DFT results

* tetragonal RuZr₂ (I4/mmm), 99Ru Mössbauer spectrum: r2SCAN meta-GGA isomer shift at Ru nuclei with respect to a metallic Ru absorber -0.06 mm/s, quadrupolar coupling constant at the Ru nucleus -0.05 mm/s, V_zz(Ru) -0.68 ×10²¹ V/m², EFG asymmetry parameter η at the Ru site 0.00
* tetragonal Ru₂BaGe₂ (I4/mmm), 99Ru Mössbauer spectrum: r2SCAN meta-GGA isomer shift at Ru nuclei with respect to a metallic Ru absorber -0.51 mm/s, quadrupolar coupling constant at the Ru nucleus 0.55 mm/s, V_zz(Ru) 7.07 ×10²¹ V/m², EFG asymmetry parameter η at the Ru site 0.00
* SnRuSbO6 (P42nm), 99Ru Mössbauer spectrum: r2SCAN meta-GGA isomer shift at Ru nuclei with respect to a metallic Ru absorber -0.58 mm/s, quadrupolar coupling constant at the Ru nucleus -1.27 mm/s, V_zz(Ru) -16.5 ×10²¹ V/m², EFG asymmetry parameter η at the Ru site 0.41
* hexagonal In₃RuSc₂ (P6₃/mmc), 99Ru Mössbauer spectrum: r2SCAN meta-GGA isomer shift at Ru nuclei with respect to a metallic Ru absorber -0.55 mm/s, quadrupolar coupling constant at the Ru nucleus -0.13 mm/s, V_zz(Ru) -1.71 ×10²¹ V/m², EFG asymmetry parameter η at the Ru site 0.00
* triclinic RuBr₂F₆ (P-1), 99Ru Mössbauer spectrum: r2SCAN+rVV10 isomer shift at Ru nuclei with respect to a metallic Ru absorber 0.08 mm/s, quadrupolar coupling constant at the Ru nucleus -0.15 mm/s, V_zz(Ru) -2.00 ×10²¹ V/m², EFG asymmetry parameter η at the Ru site 0.35
* tetragonal Ru₂HfSc (P4/mmm), 99Ru Mössbauer spectrum: r2SCAN meta-GGA isomer shift at Ru nuclei with respect to a metallic Ru absorber -0.10 mm/s, quadrupolar coupling constant at the Ru nucleus 0.05 mm/s, V_zz(Ru) 0.66 ×10²¹ V/m², EFG asymmetry parameter η at the Ru site 0.55
* tetragonal Ru₂EuGe₂ (I4/mmm), 99Ru Mössbauer spectrum: r2SCAN meta-GGA isomer shift at Ru nuclei with respect to a metallic Ru absorber -0.46 mm/s, quadrupolar coupling constant at the Ru nucleus 0.46 mm/s, V_zz(Ru) 5.99 ×10²¹ V/m², EFG asymmetry parameter η at the Ru site 0.00
* tetragonal PtRu₂Ti₃ (P4/mmm), 99Ru Mössbauer spectrum: r2SCAN meta-GGA isomer shift at Ru nuclei with respect to a metallic Ru absorber -0.01 mm/s, quadrupolar coupling constant at the Ru nucleus -0.04 mm/s, V_zz(Ru) -0.54 ×10²¹ V/m², EFG asymmetry parameter η at the Ru site 0.00